Computed values

amorphous InGaZnO₄ with a low mass density of 5.24 g cm⁻³, O atom (of a hydroxyl; neighbours Ga at 1.88 Å (which has 4 O), Zn at 1.93 Å (4 O); H at 1.005 Å; 1.0 Å from the defect) at interstitial H (charge +1; as a hydroxyl; nearest metals Ga at 2.5 Å, Zn at 2.5 Å, Zn at 2.9 Å, In at 3.1 Å and In at 3.4 Å), broadened by 1 eV, energy scale aligned to the experimental peak of ZnO / r2SCAN with half a core hole (remark: not checked against measurements; a learned potential made the glass) / oxygen K-edge photoabsorption cross section at peak 1 of 2 1.04 Mb / O K-edge XANES peak height (absolute cross section, 2nd of 2 peaks) 1.56 Mb